Simulation summary

## monoclinic zirconia in #14, ($\mathrm{Sr_{Zr}}$ + $\mathrm{Ge_{Zr}}$) complex, charge -1, spin 1/2, about C1 symmetry, nucleus: Zr with 7 O at 2.07 to 2.21 Å, 2.16 Å from the atom with the most spin
r2SCAN on HSE06 geometries results
remark: this charge is never the stable one; the sign means little, as η is near 1
⁹¹Zr quadrupole coupling constant C$_Q$: -23.8 MHz